First-principles data

Hf2TiO6 [P42/mnm] by r²SCAN -> cell parameter a 4.756 Å, c lattice constant 9.400 Å